DFT results

the Ga$_{2}$Pd$_{8}$Te (113) surface (P4/mmm) was studied in r²SCAN, where its surface formation energy equals 1.14 J m-2.

the ZrScSe$_{6}$ (10$\bar{3}$) surface (Pm) was studied in r2SCAN+rVV10, where its surface formation energy equals 0.28 J m-2.